With DFT (r2SCAN), we obtain for vacancy-assisted Sb migration in cubic TiRu (Pm3̄m) (on Ru's site, paired with a vacancy of Ru) (remark: not checked against measurements; a structure wasn't relaxed in its final electronic state; an upper bound; activation energies built on it missed their lab check) a 3D migration barrier of 4.39 eV and an E_saddle,max (solute hops) − E_min (solute–vacancy pair) of 1.52 eV.

With r2SCAN on HSE06 geometries, we obtain for Be_Al in corundum (aluminum oxide) (charge +1, spin 1, about C1 symmetry, nucleus: Al with 6 O at 1.84 to 2.02 Å, 1.98 Å from the atom with the most spin) (remark: the isotropic part lacks core polarization) an isotropic hyperfine parameter a for ²⁷Al of -11.4 MHz and a b(²⁷Al) = (A∥ − A_iso)/2 of -0.29 MHz.

With ωB97X-D3(BJ), we obtain for the transition state of the gas-phase abstraction Nb(N(CH3)2)5 + CH3 → Nb(CH3NCH2)(N(CH3)2)4 + CH4 (doublet path) a length of the breaking C–H bond of 1.26 Å, an order of the breaking carbon-hydrogen bond from Mayer analysis of 0.62, a forming C–H bond length of 1.49 Å and a Mayer bond order of the developing carbon–hydrogen bond of 0.41.

Calculations on RhCl₃/Rh(100) with rev-vdW-DF2 (remark: a pose with a barely broken bond is lower; some starts fell apart, so it may be short-lived) yield a ZPE change on adsorption of 0.04 eV, a Bader charge on the adsorbate (net) of -0.62 e, a work-function difference between the surface with and without the adsorbate, one adsorbate per 1.16 nm² of 0.64 eV and a maximum harmonic vibrational wavenumber of the adsorbate of 348 1/cm.

With transition-state theory on RPBE with PBEsol's prefactor, we obtain for a single Al adatom on the Pd(100) surface (remark: the same calculation in r2SCAN+rVV10 missed its lab check on barriers; the slab's magnetism may be an artefact) a jump rate per path along the easiest diffusion direction at 25 °C of 3.4e-07 s⁻¹, a jump rate per path along the easiest diffusion direction at 100 °C of 0.0027 s⁻¹, a jump rate per path along the easiest diffusion direction at 250 °C of 74 s⁻¹ and a jump rate per path along the easiest diffusion direction at 400 °C of 21000 s⁻¹.

With binary-encounter-Bethe (BEB) theory on G0W0 levels//ωB97X-D3(BJ), we obtain for gaseous Mo(OAc)3 (name: tris(acetato)molybdenum) (remark: not checked against measurements) a peak electron-impact TICS of 29.0 Å² and an incident electron energy at maximum ionization cross section of 86 eV.

With r2SCAN on HSE06 geometries, we obtain for Sn on Si's site next to Zr on Si's site in alpha-quartz SiO2 (P3221) (charge +1, spin 1/2, about C1 symmetry) a summed spin population Σρ(O) of 1.02 electrons, a summed spin population Σρ(Si) of 0.00 electrons, a summed spin population Σρ(Sn) of -0.01 electrons and a summed spin population Σρ(Zr) of -0.01 electrons.

Calculations on the reaction H2(g) + C2H5* → H* + C2H6(g) (exchange with a surface group; the molecule's H atom bonds to the surface group's C atom, and the rest of the molecule stays on the surface) at a surface In atom on H-terminated InN(0001) apart from the reaction site (H on three top atoms in four, a neighbouring In bears H, 1.30 nm² cell) with r2SCAN+rVV10 yield a ZPE contribution to the surface reaction barrier Ea, referenced to the adsorbed reactant of 0.01 eV, a ZPE correction to the apparent activation barrier, measured from the separated reactants of 0.08 eV, a ZPE(adsorbed state before reaction) − ZPE(separated reactants) of 0.07 eV and a ZPE correction to the reaction energy, separated reactants → separated products of 0.17 eV.